Simulation summary

hydroxylated rutile SnO2(110), with 4.7 terminal OH and 4.7 bridging OH per nm², reaction O-SnI3* + H2O → O-SnI2(OH)* + HI (co-reactant's ligand exchange; following O-H* + SnI4 → O-SnI3* + HI; the grafted Sn is bonded to one O and one OH of the surface), 1.29 nm² cell; r2SCAN+rVV10 (remark: sensitive to the slab's thickness; the saddle may be that of another motion; charges from the smooth valence density); Bader atomic charge on the reacting Sn centre at the saddle point 1.98 e; Bader atomic charge on the reacting I centre at the saddle point 0.04 e; Bader atomic charge on the reacting O centre at the saddle point -1.21 e; Bader atomic charge on the reacting H centre at the saddle point -0.02 e